Relaxed structures from a DFT study of an As vacancy near the interface of pseudomorphic Al0.25Ga0.75As on GaAs(001)

They can include metastable forms and reference structures, such as a clean host or a free molecule. Learned potentials proposed many of the starting structures, and made any amorphous part.

A periodic cell (Al12As95Ga84, net moment 1 μB), relaxed in HSE06:
191
Lattice="11.3359 0 0 0 11.3359 0 0 0 34.0223" pbc="T T T"
As 1.404 1.424 0.703
As 7.071 1.425 0.703
As 4.246 4.265 0.702
As 9.913 4.266 0.703
As 1.403 7.094 0.705
As 7.072 7.092 0.702
As 4.244 9.934 0.704
As 9.914 9.934 0.703
Ga 2.821 0.013 2.13
Ga 8.491 0.013 2.126
Ga 5.658 2.848 2.129
Ga 11.326 2.847 2.126
Ga 2.824 5.681 2.126
Ga 8.491 5.681 2.128
Ga 5.658 8.514 2.126
Ga 11.325 8.518 2.13
As 4.235 1.436 3.549
As 9.903 1.436 3.546
As 1.402 4.269 3.545
As 4.237 7.102 3.547
As 9.903 7.104 3.549
As 7.07 9.936 3.545
As 7.069 4.27 3.552
As 1.399 9.941 3.556
Ga 5.651 0.017 4.966
Ga 11.314 0.028 4.979
Ga 2.817 2.855 4.971
Ga 8.488 2.852 4.97
Ga 5.651 5.689 4.974
Ga 11.322 5.689 4.966
Ga 2.82 8.52 4.968
Ga 8.484 8.523 4.97
As 7.064 1.437 6.386
As 1.393 1.453 6.398
As 4.226 4.277 6.394
As 9.903 4.277 6.387
As 1.398 7.107 6.388
As 7.062 7.114 6.396
As 4.233 9.942 6.388
As 9.89 9.945 6.396
Ga 2.807 0.021 7.805
Ga 8.464 0.022 7.823
Ga 5.645 2.854 7.804
Ga 11.319 2.881 7.827
Ga 2.809 5.696 7.821
Ga 8.487 5.696 7.806
Ga 5.645 8.531 7.822
Ga 11.32 8.533 7.805
As 4.22 1.439 9.221
As 9.9 1.442 9.22
As 7.061 4.28 9.214
As 4.215 7.125 9.244
As 9.903 7.12 9.224
As 1.4 9.94 9.23
As 1.389 4.31 9.268
As 7.04 9.95 9.263
Ga 11.315 0.025 10.64
Ga 2.814 2.852 10.646
Ga 8.48 2.863 10.623
Ga 5.643 5.697 10.631
Ga 8.493 8.526 10.649
Ga 5.584 0.021 10.686
Ga 11.323 5.768 10.701
Ga 2.802 8.536 10.688
As 7.047 1.451 12.033
As 9.895 4.291 12.036
As 7.058 7.114 12.05
As 1.397 1.425 12.064
As 4.222 4.286 12.05
As 9.916 9.946 12.068
As 1.358 7.232 12.184
As 4.133 9.976 12.161
Ga 8.481 0.043 13.424
Ga 11.299 2.851 13.428
Ga 5.646 2.86 13.453
Ga 2.772 5.684 13.453
Ga 8.486 5.694 13.454
Ga 5.66 8.562 13.452
Ga 2.637 0.005 13.685
Ga 11.333 8.746 13.727
As 9.985 1.348 14.835
As 4.283 7.056 14.833
As 4.256 1.432 14.877
As 1.419 4.221 14.868
As 7.12 4.221 14.862
As 9.908 7.088 14.88
As 7.118 9.918 14.868
Ga 0.304 10.978 15.716
Ga 5.701 0.01 16.242
Ga 11.324 5.636 16.243
Ga 2.834 2.799 16.31
Ga 8.56 2.774 16.271
Ga 5.707 5.623 16.297
Ga 8.526 8.492 16.315
Ga 3.063 8.273 16.505
As 1.378 1.245 17.519
As 10.065 9.947 17.539
As 7.114 1.394 17.688
As 4.264 4.229 17.7
As 9.941 4.219 17.687
As 1.388 7.04 17.712
As 7.098 7.063 17.704
As 4.296 9.947 17.711
Ga 0.03 2.72 19.01
Ga 8.601 11.303 19.021
Ga 2.8 0.008 19.079
Ga 5.692 2.81 19.108
Ga 2.86 5.627 19.131
Ga 8.523 5.638 19.11
Ga 5.703 8.471 19.133
Ga 11.323 8.529 19.085
As 4.259 1.389 20.506
As 9.946 1.386 20.505
As 1.417 4.174 20.479
As 7.103 4.229 20.529
As 4.26 7.07 20.538
As 9.942 7.071 20.509
As 1.433 9.899 20.521
As 7.152 9.913 20.485
Ga 2.851 2.809 21.936
Ga 8.526 2.806 21.934
Al 0.02 5.627 21.902
Al 5.685 5.648 21.941
Ga 8.523 8.481 21.938
Al 0.018 11.315 21.932
Al 5.7 11.312 21.904
Ga 2.842 8.489 21.953
As 7.094 1.392 23.345
As 9.941 4.237 23.346
As 1.42 7.049 23.343
As 4.281 9.912 23.344
As 1.426 1.395 23.355
As 4.264 4.236 23.353
As 7.096 7.068 23.354
As 9.937 9.906 23.355
Ga 0.014 2.82 24.776
Ga 5.681 2.816 24.771
Ga 2.844 5.652 24.776
Ga 8.518 5.652 24.772
Ga 0.011 8.478 24.771
Ga 5.681 8.489 24.777
Ga 2.854 11.322 24.772
Ga 8.513 11.319 24.775
As 4.261 1.407 26.2
As 9.926 1.407 26.197
As 1.425 4.24 26.201
As 7.094 4.239 26.194
As 4.258 7.075 26.197
As 9.926 7.072 26.2
As 1.429 9.903 26.19
As 7.093 9.909 26.201
Ga 2.842 2.825 27.625
Ga 8.509 2.825 27.623
Al 0.007 5.659 27.615
Al 5.676 5.659 27.61
Ga 2.841 8.493 27.623
Ga 8.509 8.493 27.625
Al 0.009 11.325 27.607
Al 5.676 11.328 27.615
As 1.414 1.407 29.035
As 7.083 1.41 29.038
As 4.259 4.253 29.037
As 9.925 4.252 29.038
As 1.415 7.077 29.038
As 7.082 7.076 29.037
As 4.258 9.92 29.038
As 9.928 9.921 29.036
Ga 0.001 2.831 30.461
Ga 5.669 2.833 30.462
Ga 2.836 5.667 30.462
Ga 8.503 5.666 30.462
Ga 0.002 8.501 30.462
Ga 5.669 8.5 30.462
Ga 2.835 11.334 30.462
Ga 8.504 11.334 30.461
As 4.247 1.42 31.885
As 9.915 1.42 31.886
As 1.413 4.255 31.885
As 7.081 4.255 31.885
As 4.247 7.089 31.886
As 9.916 7.089 31.885
As 1.413 9.923 31.885
As 7.082 9.923 31.885
Al 5.663 0.006 33.302
Al 11.332 0.006 33.301
Ga 2.83 2.839 33.31
Ga 8.497 2.84 33.31
Al 5.664 5.673 33.301
Al 11.332 5.675 33.302
Ga 2.829 8.508 33.311
Ga 8.498 8.508 33.31

A periodic cell (Al12As95Ga84, charge -2, net moment 1 μB), relaxed in HSE06:
191
Lattice="11.3359 0 0 0 11.3359 0 0 0 34.0223" pbc="T T T"
As 1.419 1.412 0.705
As 7.087 1.412 0.705
As 4.262 4.253 0.705
As 9.929 4.254 0.704
As 1.42 7.079 0.705
As 7.087 7.079 0.705
As 4.261 9.922 0.705
As 9.932 9.921 0.708
Ga 2.841 0 2.137
Ga 8.511 -0.001 2.137
Ga 0.007 2.834 2.136
Ga 5.677 2.833 2.139
Ga 2.843 5.667 2.137
Ga 8.51 5.667 2.137
Ga 0.013 8.5 2.14
Ga 5.677 8.502 2.136
As 4.262 1.413 3.554
As 9.93 1.415 3.554
As 1.427 4.248 3.552
As 7.097 4.248 3.556
As 4.264 7.082 3.553
As 9.932 7.081 3.553
As 1.433 9.916 3.559
As 7.096 9.916 3.553
Ga 2.845 2.831 4.985
Ga 8.516 2.831 4.99
Ga 0.015 5.666 4.987
Ga 5.682 5.667 4.988
Ga 2.86 8.503 4.993
Ga 8.52 8.502 4.985
Ga 0.009 11.331 4.987
Ga 5.68 11.331 4.987
As 1.436 1.405 6.396
As 7.098 1.409 6.4
As 4.262 4.25 6.397
As 9.94 4.244 6.403
As 1.429 7.091 6.394
As 7.106 7.083 6.397
As 4.286 9.909 6.415
As 9.926 9.92 6.405
Ga 0.019 2.815 7.836
Ga 5.675 2.823 7.829
Ga 2.848 5.677 7.828
Ga 8.525 5.671 7.832
Ga 0.023 8.513 7.836
Ga 2.849 11.321 7.837
Ga 5.725 8.503 7.864
Ga 8.501 11.327 7.853
As 4.273 1.395 9.241
As 9.936 1.395 9.25
As 1.437 4.245 9.226
As 7.101 4.245 9.225
As 4.272 7.094 9.236
As 9.939 7.097 9.241
As 1.434 9.917 9.257
As 7.13 9.911 9.316
Ga 2.846 2.813 10.657
Ga 8.507 2.818 10.659
Ga 0.016 5.667 10.65
Ga 5.694 5.674 10.652
Ga 2.876 8.512 10.699
Ga 0.015 11.328 10.718
Ga 5.626 11.293 10.734
Ga 8.621 8.526 10.769
As 4.301 4.212 12.038
As 9.9 4.276 12.046
As 1.454 7.052 12.048
As 1.428 1.433 12.08
As 7.12 1.376 12.075
As 7.086 7.113 12.068
As 4.119 9.993 12.193
As 10.129 9.85 12.252
Ga 11.317 2.85 13.444
Ga 2.877 5.631 13.431
Ga 5.678 2.788 13.487
Ga 8.501 5.695 13.484
Ga 5.623 8.535 13.458
Ga 8.579 11.308 13.492
Ga 0.455 8.493 13.833
Ga 2.409 11.228 13.829
As 4.192 1.399 14.839
As 10.004 1.38 14.896
As 1.416 4.258 14.869
As 7.079 4.254 14.872
As 4.172 7.136 14.859
As 9.953 7.099 14.86
As 7.082 9.924 14.875
Ga 2.285 8.539 15.865
Ga 0.469 11.247 15.981
Ga 8.502 2.788 16.268
Ga 2.862 2.854 16.282
Ga 11.285 5.639 16.291
Ga 5.642 5.722 16.261
Ga 8.557 8.536 16.274
Ga 5.581 11.314 16.258
As 4.026 9.846 17.486
As 10.059 10.009 17.55
As 7.05 1.382 17.667
As 1.419 1.46 17.69
As 9.871 4.23 17.704
As 4.264 4.287 17.693
As 1.367 7.076 17.674
As 7.077 7.13 17.665
Ga 5.549 8.541 18.971
Ga 11.294 8.525 19.045
Ga 2.831 11.333 19.028
Ga 8.544 11.311 19.01
Ga 5.665 2.83 19.082
Ga 11.317 2.838 19.096
Ga 2.819 5.692 19.077
Ga 8.465 5.689 19.086
As 7.043 9.924 20.429
As 4.237 1.408 20.499
As 9.9 1.406 20.509
As 1.401 4.27 20.517
As 7.067 4.256 20.521
As 4.235 7.11 20.501
As 9.896 7.105 20.506
As 1.401 9.928 20.491
Al 5.671 0.003 21.888
Ga 2.817 2.832 21.907
Ga 8.493 2.833 21.919
Al 5.645 5.682 21.908
Al 11.318 5.69 21.913
Ga 2.812 8.522 21.909
Ga 8.446 8.514 21.883
Al 11.324 11.331 21.907
As 1.398 1.414 23.343
As 7.068 1.415 23.343
As 4.236 4.259 23.339
As 9.913 4.263 23.344
As 1.399 7.096 23.347
As 7.061 7.089 23.344
As 4.25 9.934 23.335
As 9.89 9.922 23.327
Ga 2.827 0.005 24.754
Ga 8.491 0.004 24.756
Ga 5.654 2.84 24.754
Ga 11.326 2.839 24.757
Ga 2.818 5.674 24.756
Ga 8.489 5.675 24.755
Ga 5.651 8.511 24.758
Ga 11.312 8.512 24.752
As 4.242 1.422 26.193
As 9.91 1.42 26.192
As 1.407 4.255 26.194
As 7.074 4.255 26.191
As 4.239 7.088 26.192
As 9.908 7.089 26.193
As 1.404 9.925 26.188
As 7.075 9.923 26.194
Al 5.661 0.005 27.604
Al 11.33 0.005 27.603
Ga 2.827 2.838 27.612
Ga 8.494 2.838 27.61
Al 5.66 5.673 27.603
Al 11.327 5.673 27.604
Ga 2.822 8.506 27.608
Ga 8.493 8.506 27.612
As 1.408 1.415 29.035
As 7.076 1.415 29.035
As 4.251 4.258 29.035
As 9.918 4.257 29.034
As 1.407 7.083 29.035
As 7.075 7.083 29.035
As 4.249 9.925 29.032
As 9.919 9.926 29.034
Ga 2.832 0.002 30.458
Ga 8.5 0.002 30.458
Ga 5.666 2.837 30.458
Ga 11.333 2.837 30.458
Ga 2.831 5.671 30.458
Ga 8.499 5.67 30.458
Ga 5.664 8.505 30.457
Ga 11.333 8.505 30.458
As 4.252 1.417 31.885
As 9.92 1.417 31.885
As 1.418 4.252 31.886
As 7.085 4.251 31.885
As 4.251 7.085 31.885
As 9.919 7.085 31.885
As 1.417 9.919 31.885
As 7.086 9.919 31.885
Al 0.003 0.001 33.304
Al 5.671 0.001 33.304
Ga 2.837 2.835 33.313
Ga 8.505 2.835 33.313
Al 0.003 5.67 33.304
Al 5.671 5.669 33.304
Ga 2.837 8.503 33.313
Ga 8.506 8.503 33.314

A periodic cell (Al24As191Ga168, charge +3), relaxed in HSE06:
383
Lattice="11.3359 11.3359 0 -11.3359 11.3359 0 0 0 34.0223" pbc="T T T"
As 1.416 1.416 0.69
As -1.416 4.252 0.69
As 4.252 4.252 0.689
As -4.253 7.085 0.69
As 1.416 7.084 0.689
As 7.084 7.084 0.689
As -7.085 9.921 0.69
As -1.417 9.921 0.689
As 4.252 9.92 0.689
As 9.92 9.92 0.69
As -4.253 12.753 0.689
As 1.415 12.753 0.689
As 7.084 12.752 0.69
As -1.417 15.589 0.689
As 4.251 15.589 0.69
As 1.415 18.421 0.69
Ga 0 2.833 2.102
Ga -2.835 5.668 2.101
Ga 2.834 5.668 2.101
Ga -5.67 8.503 2.102
Ga -0.001 8.502 2.1
Ga 5.668 8.502 2.101
Ga -8.502 11.337 2.103
Ga -2.835 11.337 2.101
Ga 2.834 11.337 2.1
Ga 8.503 11.336 2.102
Ga -5.669 14.17 2.103
Ga -0.001 14.171 2.101
Ga 5.668 14.171 2.101
Ga -2.834 17.004 2.103
Ga 2.833 17.006 2.102
Ga -0.001 19.838 2.103
As -1.416 1.416 3.522
As -4.252 4.252 3.521
As 1.418 4.25 3.521
As -7.086 7.086 3.522
As -1.417 7.085 3.521
As 4.253 7.084 3.522
As -9.92 9.92 3.522
As -4.254 9.922 3.521
As 1.416 9.92 3.52
As 7.085 9.918 3.521
As -7.084 12.753 3.523
As -1.418 12.754 3.522
As 4.251 12.753 3.521
As -4.252 15.588 3.522
As 1.414 15.59 3.521
As -1.417 18.42 3.523
Ga 0 0 4.932
Ga -2.834 2.834 4.927
Ga 2.834 2.834 4.931
Ga -5.669 5.669 4.929
Ga -0.002 5.665 4.926
Ga 5.668 5.668 4.932
Ga -8.503 8.503 4.93
Ga -2.838 8.501 4.925
Ga 2.834 8.502 4.924
Ga 8.502 8.502 4.931
Ga -5.669 11.337 4.933
Ga 0 11.337 4.926
Ga 5.671 11.338 4.926
Ga -2.835 14.171 4.931
Ga 2.835 14.174 4.925
Ga -0.001 17.005 4.933
As 1.419 7.082 6.347
As -1.422 9.921 6.347
As 4.255 9.917 6.347
As 1.415 12.758 6.347
As -1.417 4.25 6.352
As -4.253 7.086 6.352
As -7.088 9.921 6.353
As -9.917 12.752 6.353
As -4.253 12.757 6.355
As 7.086 12.753 6.352
As -7.083 15.586 6.355
As -1.421 15.589 6.355
As 4.249 15.589 6.352
As -4.25 18.419 6.355
As 1.414 18.424 6.353
As -1.416 21.253 6.353
Ga -0.012 8.491 7.739
Ga 2.845 11.348 7.739
Ga -0.005 2.827 7.756
Ga -2.84 5.663 7.753
Ga 2.833 5.667 7.757
Ga -5.676 8.498 7.756
Ga 5.67 8.503 7.757
Ga -8.503 11.336 7.766
Ga -2.836 11.336 7.757
Ga 8.509 11.341 7.756
Ga -5.669 14.17 7.768
Ga 0 14.172 7.757
Ga 5.673 14.176 7.753
Ga -2.834 17.005 7.768
Ga 2.838 17.012 7.756
Ga 0 19.839 7.766
As -1.414 1.414 9.188
As 1.426 4.238 9.179
As -4.251 4.251 9.186
As -7.088 7.088 9.188
As -1.419 7.083 9.181
As 4.257 7.08 9.186
As -9.92 9.919 9.187
As -4.265 9.929 9.178
As 1.417 9.92 9.151
As 7.098 9.91 9.178
As -7.085 12.753 9.191
As -1.423 12.759 9.186
As 4.253 12.756 9.181
As -4.251 15.587 9.194
As 1.407 15.601 9.178
As -1.418 18.421 9.191
Ga 2.823 8.513 10.546
Ga 0.01 11.326 10.546
Ga -2.833 2.833 10.587
Ga -0.018 5.631 10.565
Ga -5.67 5.67 10.587
Ga -8.506 8.506 10.598
Ga -2.872 8.485 10.565
Ga -11.333 11.333 10.598
Ga -5.679 11.334 10.605
Ga 5.705 11.354 10.565
Ga -8.505 14.16 10.605
Ga -2.836 14.172 10.607
Ga 2.851 14.208 10.565
Ga -5.666 17.002 10.607
Ga 0.002 17.015 10.605
Ga -2.824 19.841 10.605
As -1.417 4.243 12.027
As -4.26 7.085 12.027
As 1.459 7.053 11.998
As -7.094 9.921 12.026
As 4.283 9.877 11.998
As -1.45 9.962 11.998
As -9.918 12.745 12.026
As -4.257 12.756 12.026
As 1.374 12.786 11.998
As 7.093 12.753 12.027
As -7.082 15.582 12.026
As -1.421 15.593 12.026
As 4.25 15.596 12.027
As -4.246 18.418 12.026
As 1.415 18.429 12.026
As -1.41 21.254 12.026
Ga -0.312 8.191 13.133
Ga 3.145 11.648 13.133
Ga -0.007 2.811 13.434
Ga -2.865 5.638 13.422
Ga -5.692 8.496 13.434
Ga -8.508 11.331 13.448
Ga 8.524 11.343 13.434
Ga 5.698 14.201 13.422
Ga 2.84 17.028 13.434
Ga 0.005 19.844 13.448
Ga 2.822 5.61 13.462
Ga 5.726 8.514 13.462
Ga -2.892 11.325 13.462
Ga -5.678 14.161 13.452
Ga 0.011 14.229 13.462
Ga -2.825 17.014 13.452
As 4.281 7.055 14.831
As -1.448 12.784 14.831
As -1.413 1.413 14.872
As 1.417 4.212 14.871
As -4.251 4.251 14.887
As -7.091 7.091 14.872
As -1.447 7.056 14.91
As -9.919 9.919 14.871
As -4.29 9.919 14.871
As 7.123 9.919 14.871
As -7.091 12.749 14.869
As 4.28 12.784 14.91
As -4.251 15.587 14.855
As 1.417 15.626 14.871
As -1.413 18.426 14.869
Ga -2.825 2.825 16.29
Ga 0.011 5.611 16.279
Ga -5.678 5.678 16.288
Ga -8.508 8.508 16.293
Ga -2.893 8.514 16.28
Ga -11.331 11.331 16.292
Ga -5.692 11.342 16.306
Ga 5.725 11.325 16.279
Ga -8.496 14.147 16.308
Ga -2.865 14.201 16.32
Ga 2.822 14.228 16.28
Ga -5.638 16.974 16.319
Ga -0.007 17.028 16.306
Ga -2.811 19.832 16.308
Ga 3.146 8.19 16.609
Ga -0.313 11.649 16.608
As -1.42 4.246 17.715
As -4.258 7.082 17.715
As 1.373 7.052 17.744
As -7.093 9.918 17.715
As -1.45 9.877 17.743
As 4.284 9.962 17.743
As -9.921 12.745 17.715
As -4.261 12.753 17.714
As 1.458 12.786 17.743
As 7.089 12.756 17.715
As -7.085 15.579 17.714
As -1.417 15.597 17.714
As 4.254 15.594 17.715
As -4.243 18.421 17.714
As 1.417 18.429 17.715
As -1.409 21.257 17.715
Ga 0.002 2.824 19.136
Ga -2.837 5.666 19.134
Ga -5.679 8.505 19.136
Ga -8.506 11.333 19.143
Ga 8.512 11.334 19.136
Ga 5.669 14.172 19.134
Ga 2.831 17.015 19.136
Ga 0.003 19.842 19.143
Ga 2.851 5.63 19.176
Ga 0.01 8.513 19.194
Ga 5.706 8.485 19.176
Ga 2.823 11.326 19.194
Ga -2.873 11.354 19.176
Ga -5.67 14.169 19.154
Ga -0.019 14.209 19.176
Ga -2.833 17.006 19.154
As -4.252 4.252 20.549
As -1.417 1.417 20.552
As 1.406 4.238 20.564
As -7.085 7.085 20.553
As -1.423 7.079 20.556
As 4.252 7.083 20.561
As -9.92 9.92 20.557
As -4.265 9.909 20.564
As 1.416 9.919 20.59
As 7.098 9.93 20.564
As -7.088 12.75 20.554
As -1.42 12.755 20.561
As 4.256 12.759 20.556
As -4.252 15.588 20.557
As 1.426 15.601 20.564
As -1.414 18.424 20.554
Al 0 0 21.973
Ga -2.834 2.834 21.977
Al -5.669 5.669 21.97
Al 0 5.667 21.981
Ga -8.503 8.503 21.979
Ga -2.837 8.502 21.989
Ga 2.845 8.491 22.006
Al -5.675 11.34 21.982
Al -0.011 11.347 21.997
Al 5.669 11.336 21.981
Ga -8.498 14.163 21.988
Ga -2.841 14.177 21.992
Ga 2.833 14.172 21.989
Al -5.664 17 21.984
Al -0.004 17.011 21.982
Ga -2.827 19.834 21.988
As 1.411 1.413 23.386
As -1.417 4.253 23.384
As 4.253 4.253 23.387
As -4.256 7.08 23.385
As 1.411 7.079 23.393
As 7.083 7.084 23.388
As -7.084 9.92 23.386
As -1.418 9.921 23.392
As 4.257 9.924 23.392
As 9.923 9.925 23.386
As -4.256 12.75 23.388
As 1.415 12.754 23.392
As 7.083 12.753 23.384
As -1.414 15.592 23.388
As 4.257 15.592 23.384
As 1.416 18.42 23.386
Ga -0.001 2.834 24.81
Ga -2.835 5.668 24.811
Ga 2.835 5.665 24.817
Ga -5.669 8.502 24.81
Ga -0.001 8.503 24.817
Ga 5.671 8.501 24.817
Ga -8.503 11.335 24.811
Ga -2.838 11.338 24.817
Ga 2.833 11.337 24.817
Ga 8.502 11.337 24.81
Ga -5.669 14.17 24.814
Ga -0.002 14.174 24.817
Ga 5.668 14.171 24.811
Ga -2.835 17.005 24.814
Ga 2.834 17.005 24.81
Ga 0.001 19.839 24.811
As -1.416 1.417 26.221
As -4.253 4.253 26.222
As 1.413 4.252 26.223
As -7.083 7.083 26.221
As -1.417 7.083 26.223
As 4.252 7.084 26.224
As -9.921 9.921 26.222
As -4.255 9.919 26.223
As 1.415 9.921 26.225
As 7.085 9.923 26.223
As -7.085 12.751 26.222
As -1.416 12.752 26.224
As 4.253 12.753 26.223
As -4.253 15.589 26.223
As 1.417 15.591 26.223
As -1.415 18.421 26.222
Al -0.001 0.001 27.638
Ga -2.834 2.834 27.641
Ga 2.833 2.833 27.642
Al -5.668 5.668 27.639
Al -0.001 5.668 27.64
Al 5.668 5.668 27.64
Ga -8.502 8.502 27.641
Ga -2.835 8.502 27.642
Ga 2.834 8.502 27.644
Ga 8.503 8.503 27.642
Al -5.669 11.336 27.64
Al -0.001 11.337 27.641
Al 5.668 11.337 27.64
Ga -2.835 14.171 27.643
Ga 2.834 14.171 27.643
Al 0 17.005 27.639
As 1.414 1.415 29.049
As -1.416 4.254 29.05
As 4.252 4.253 29.049
As -4.254 7.083 29.05
As 7.083 7.084 29.049
As -7.084 9.921 29.049
As 9.921 9.922 29.049
As -4.254 12.751 29.049
As -1.415 15.59 29.049
As 4.253 15.59 29.05
As 1.415 18.42 29.049
As 1.414 7.083 29.05
As -1.416 9.921 29.05
As 4.253 9.922 29.05
As 1.415 12.752 29.05
As 7.083 12.752 29.05
Ga 0 2.834 30.469
Ga -2.835 5.668 30.469
Ga 2.833 5.668 30.469
Ga -5.669 8.502 30.469
Ga -0.001 8.502 30.469
Ga 5.668 8.502 30.469
Ga -8.503 11.336 30.468
Ga -2.835 11.336 30.469
Ga 2.834 11.337 30.469
Ga 8.502 11.337 30.469
Ga -5.669 14.17 30.468
Ga -0.001 14.171 30.469
Ga 5.668 14.171 30.469
Ga -2.834 17.005 30.468
Ga 2.834 17.005 30.469
Ga 0 19.839 30.468
As -1.415 1.415 31.885
As -4.254 4.254 31.885
As 1.414 4.254 31.885
As -7.083 7.083 31.885
As -1.415 7.083 31.885
As 4.253 7.083 31.884
As -9.922 9.922 31.884
As -4.254 9.922 31.884
As 1.414 9.922 31.884
As 7.083 9.922 31.884
As -7.083 12.751 31.884
As -1.415 12.751 31.884
As 4.253 12.751 31.885
As -4.254 15.59 31.884
As 1.414 15.59 31.885
As -1.415 18.419 31.884
Al 0 0 33.298
Ga -2.834 2.834 33.295
Ga 2.834 2.834 33.295
Al -5.669 5.669 33.298
Al 0 5.668 33.297
Al 5.668 5.668 33.297
Ga -8.503 8.503 33.295
Ga -2.835 8.502 33.295
Ga 2.834 8.502 33.295
Ga 8.502 8.502 33.295
Al -5.669 11.337 33.297
Al -0.001 11.337 33.297
Al 5.668 11.337 33.297
Ga -2.835 14.171 33.295
Ga 2.833 14.171 33.295
Al -0.001 17.005 33.297
